Computed values

DFT-PBE gives the Pt2Mo-type MoNi₂(1 1 0) surface (4.2 Å film) an electron work function of 4.89 eV.